Computed values

Within PBE0-D3(BJ)//ωB97X-D3(BJ), the gas-phase ion-pair formation e⁻ + nPr → C2H4⁺ + CH3⁻ + e⁻ (parent molecule: propyl radical) (remark: not checked against measurements) is found to have a thermochemical threshold energy at 0 K of 11.46 eV.
Within transition-state theory on HSE06-D3(BJ)//r2SCAN+rVV10, the reaction CH3S* + H* → MeSH at a full inhibitor layer of methanethiol (bound by MeSH + OH* → CH3S* + H2O; 4.5 per nm²) on amorphous Al2O3 surface bearing 7.2 OH groups per nm² (1.11 nm² cell) (remark: r2SCAN+rVV10 missed its lab check on layers' densities and losses; an unconfirmed saddle; one patch of a glass that a learned potential made; the slab has a lower form; with estimated vibrations) is found to have a log10 of the net rate per site in s⁻¹, ignoring competing reactions (150 °C) of -3.7, a log10 of the net rate per site in s⁻¹, ignoring competing reactions (250 °C) of 0.3, a log10 of the net rate per site in s⁻¹, ignoring competing reactions (350 °C) of 2.9 and a log10 of the net rate per site in s⁻¹, ignoring competing reactions (450 °C) of 4.8.
The reaction Ru(dmbd)(CO)3 → C9H9O3Ru* + H* (by C-H scission; Ru(dmbd)(CO)3 = tricarbonyl(2,3-dimethylbutadiene)ruthenium) at a full inhibitor layer of acetic acid (bound by AcOH → C2H3O2* + ½ H2; 7.6 per nm²), less one molecule per cell, on bare ruthenium(0001) (1.57 nm² cell, gas at 10 Pa) was studied in transition-state theory on optB88-vdW//r2SCAN+rVV10 (remark: not checked against measurements; a product has no bond to the surface, and might desorb; with estimated vibrations), where its log10 of the reverse rate constant in s⁻¹ (250 °C) equals 2.6.
Within r2SCAN + T-matrix and Boltzmann transport, Au_Si in 4H-SiC [P63mc, hexagonal] (4H polytype, hexagonal (h) Si site, neutral, 3 unpaired electrons, averaged over directions) (remark: this method missed its lab check; leaves out scattering by the defect's spin or reorientation; rough, as it's largely extrapolated to long waves) is found to have a lattice thermal conductivity at 300 K (1e21 defects/cm³) of 35.6 W/(m K).
W [Im-3m, cubic] (in shear on (123) along [11-1], other stresses relaxed) was studied in DFT (r2SCAN), where its distance between the W-W neighbours that the load stretches most (at 17.5% shear strain) equals 2.984 Å, its distance between the W-W neighbours that the load stretches most (at 21% shear strain) equals 3.035 Å, its distance between the W-W neighbours that the load stretches most (at 22.5% shear strain) equals 3.056 Å, its distance between the W-W neighbours that the load stretches most (at 24.5% shear strain) equals 3.080 Å and its distance between the W-W neighbours that the load stretches most (at 28% shear strain) equals 3.114 Å.
Within HSE06 (partly with r2SCAN force constants) + T-matrix and Boltzmann transport, P_O in wurtzite BeO [P63mc, hexagonal] (neutral, 1 unpaired electron, 1e20 defects/cm³) (remark: the same calculation in r2SCAN missed its lab check; leaves out scattering by the defect's spin or reorientation; the change in the bonds probably reaches beyond the atoms calculated; from a small supercell, whose images affect the defect strongly) is found to have a mean phonon-defect scattering rate from the force-constant change alone (3 THz) of 4.2 ns⁻¹, a mean phonon-defect scattering rate from the force-constant change alone (4 THz) of 18 ns⁻¹, a mean phonon-defect scattering rate from the force-constant change alone (6 THz) of 160 ns⁻¹, a mean phonon-defect scattering rate from the force-constant change alone (8 THz) of 170 ns⁻¹, a mean phonon-defect scattering rate from the force-constant change alone (12 THz) of 140 ns⁻¹ and a mean phonon-defect scattering rate from the force-constant change alone (16 THz) of 130 ns⁻¹.
the gas-phase reaction AlH2Cl → AlHCl + H was studied in a collision-limit estimate on PBE0-D3(BJ) (remark: not checked against measurements), where its log10 of an upper bound on the high-pressure rate constant in s⁻¹ (200 °C) equals -19.6, its log10 of an upper bound on the high-pressure rate constant in s⁻¹ (300 °C) equals -13.2 and its log10 of an upper bound on the high-pressure rate constant in s⁻¹ (400 °C) equals -8.7.
NH3 adsorbed on Si/Ti-terminated Ti5Si3(0001) was studied in r2SCAN+rVV10//rev-vdW-DF2 (remark: the same calculation in rev-vdW-DF2 missed its lab check on binding energies; run without spin, with rev-vdW-DF2's change with spin added; the program warned about an electronic state), where its harmonic free energy of adsorption at 10 Pa (200 °C) equals -0.22 eV, its harmonic free energy of adsorption at 10 Pa (300 °C) equals 0.00 eV and its harmonic free energy of adsorption at 10 Pa (400 °C) equals 0.22 eV.
The reaction Se-Se + HF → Se-F + H-Se of one molecule with one Se-Se bond in amorphous phase of GeSe2 (at one 2.41 Å bond picked for a low transition state and for a low product, with the attacked Se bonded to 1 Ge and 1 Se, and the leaving Se to 1 Ge and 1 Se at an angle of 86° to the bond) was studied in transition-state theory on r2SCAN+rVV10 (remark: not checked against measurements; a learned potential made the glass; may be several orders of magnitude too high; no tunnelling or back reaction), where its log10 of the rate constant in s⁻¹ (once the molecule is beside the bond, 25 °C) equals -11.2 and its log10 of the rate per bond in s⁻¹ (in equilibrium with the gas at 1 bar, 25 °C) equals -11.2.
A surface As atom (bonded to Ga and 2 In; level with the surface's top heavy atom; one of 3 alike) of clean In0.5Ga0.5As(110) surface was studied in PBEsol ΔSCF on r2SCAN+rVV10 geometries (remark: its lab check passed, but had no case like this; the alloy is an ordered stand-in), where its core-level As 3d5/2 binding-energy shift (relative to the substrate's own line) equals -0.16 eV.
gaseous SnCl(OH)3⁺ (doublet, cation of: chlorotrihydroxotin) was studied in ωB97X-D3(BJ), where its lowest Hirshfeld spin population on one hydroxo ligand equals 0.00 and its highest Hirshfeld spin population on one hydroxo ligand equals 0.51.
Within r2SCAN with spin–orbit coupling, Li2CdPb [Fm-3m, cubic] (r2SCAN structure) is found to have a ballistic conductance per area (across the (001) plane) of 0.485 ×10¹⁵ S/m², a ballistic conductance per area (across the (110) plane) of 0.543 ×10¹⁵ S/m² and a ballistic conductance per area (across the (111) plane) of 0.558 ×10¹⁵ S/m².